{"formula": "pristine α-Al2O3(0001)", "case": "surface Al atom (bonded to 3 O, and to Br of the adsorbate; 0.2 Å above the adsorbate-free surface's top heavy atom) beside intact adsorbed Br2, adsorption density 0.73 nm⁻²", "xc": "r²SCAN+rVV10", "shortest bond length Al-O [Å]": 1.69, "longest bond length Al-O [Å]": 1.73, "bond length Al-Br (to the adsorbate) [Å]": 2.51}